Simulation summary

compound  space group  system  functional  remark  result
Ca$_4$PdPt$_3$In$_2$  P1  -  HSE06  -  DOS near E$_F$ (about ±0.4 eV) 0.302 states/eV per atom; energy of mixing ΔE$_{mix}$ (reference states: Ca$_2$Pt$_2$In and Ca$_2$Pd$_2$In, both in space group C2/c) -1.395 meV/atom
TaNb$_4$  I4/m  -  r2SCAN  -  DOS near E$_F$ (about ±0.4 eV) 1.351 states/eV per atom
MnCr$_3$Ga$_2$  Amm2  -  r2SCAN  -  DOS near E$_F$ (about ±0.4 eV) 0.705 states/eV per atom; energy of mixing ΔE$_{mix}$ (reference states: Mn$_2$Ga and Cr$_2$Ga, both in space group I4/mmm) -12.94 meV/atom
AgCu4Bi  F-43m  Pt substituting for Ag, 1 in 4  r2SCAN  doubtful  DOS near E$_F$ (about ±0.4 eV) 0.277 states/eV per atom
Au6Ag2Zn3  C2/m  -  SG4  -  DOS near E$_F$ (about ±0.4 eV) 0.260 states/eV per atom
Co$_5$NiS$_8$  F$\bar{4}$3m  Au incorporated on the Ni sublattice, sublattice concentration 1/4  r2SCAN+rVV10  -  DOS near E$_F$ (about ±0.4 eV) 0.566 states/eV per atom
LaSc5Al4  P4/mmm  Sr substituting for La, 1 in 4  HSE06  -  DOS near E$_F$ (about ±0.4 eV) 0.480 states/eV per atom
Y$_3$Ru$_3$Ga$_8$  C2/m  Cu incorporated on the Ru sublattice (4-fold site), sublattice concentration 1/6  r2SCAN+rVV10  -  DOS near E$_F$ (about ±0.4 eV) 0.476 states/eV per atom
TiAg$_4$  C2/m  Sc incorporated on the Ti sublattice, sublattice concentration 1/6  HSE12  -  DOS near E$_F$ (about ±0.4 eV) 0.317 states/eV per atom
ZrCu$_5$Al$_7$  C2  -  r2SCAN+D3(BJ)  -  DOS near E$_F$ (about ±0.4 eV) 0.244 states/eV per atom
A15 Ti$_3$Pt  -  Re incorporated on the Ti sublattice, sublattice concentration 1/24  PBEsol  -  DOS near E$_F$ (about ±0.4 eV) 1.096 states/eV per atom
Sr$_2$Ag$_4$Zn$_3$In  P$\bar{4}$m2  neutral Zn on the Ag site (site 2 of 3), 30-atom supercell  r2SCAN  -  DOS near E$_F$ (about ±0.4 eV) 0.456 states/eV per atom
InCu$_3$Au$_4$Sn$_4$  C2/m  -  rev-vdW-DF2  -  DOS near E$_F$ (about ±0.4 eV) 0.341 states/eV per atom
NbVF$_6$  Fm$\bar{3}$m  -  LDA  not the ground state  DOS near E$_F$ (about ±0.4 eV) 0.709 states/eV per atom; DOS spin polarization near E$_F$ -24.54 %; largest single-site spin moment (m$_{max}$) 2.158 μB
Mg6Ni2Ag  C2/m  -  r2SCAN  -  DOS near E$_F$ (about ±0.4 eV) 0.429 states/eV per atom
TaPt$_2$SSe$_5$  P3m1  neutral Ta self-interstitial, 36-atom supercell  HSE06+D3(BJ)  -  DOS near E$_F$ (about ±0.4 eV) 0.273 states/eV per atom
Ti$_7$CN$_6$  C2/m  -  LDA  -  DOS near E$_F$ (about ±0.4 eV) 0.397 states/eV per atom
Y$_2$NiN$_2$  I4/mmm  Co incorporated on the Ni sublattice, sublattice concentration 1/5  TM  -  DOS near E$_F$ (about ±0.4 eV) 0.308 states/eV per atom; DOS spin polarization near E$_F$ -18.09 %; total spin moment m$_s$ of the cell 1.576 μB; largest single-site spin moment (m$_{max}$) 1.497 μB
Zr$_{10}$AlSn$_5$  C2/m  near pair  r2SCAN+SOC  -  DOS near E$_F$ (about ±0.4 eV) 0.569 states/eV per atom
CaMgCu  Pbcm  Al incorporated on the Mg sublattice, sublattice concentration 1/8  r2SCAN+D3(BJ)  -  DOS near E$_F$ (about ±0.4 eV) 0.474 states/eV per atom
Pd$_3$NiSe$_8$  C2/m  -  r2SCAN  -  DOS near E$_F$ (about ±0.4 eV) 0.393 states/eV per atom
TaRhP  Pnma  Sb incorporated on the P sublattice, sublattice concentration 1/8  OFR2  -  DOS near E$_F$ (about ±0.4 eV) 0.524 states/eV per atom
CuAuO$_2$  P6$_3$/mmc  S incorporated on the O sublattice, sublattice concentration 1/16  r2SCAN+rVV10  -  DOS near E$_F$ (about ±0.4 eV) 0.377 states/eV per atom; DOS spin polarization near E$_F$ -8.02 %; total spin moment m$_s$ of the cell 12.89 μB; largest single-site spin moment (m$_{max}$) 0.903 μB
Ni$_3$InSn$_5$  P6/mmm  neutral Sn vacancy (next to 6 Ni), 27-atom supercell  r2SCAN+SOC  -  DOS near E$_F$ (about ±0.4 eV) 0.558 states/eV per atom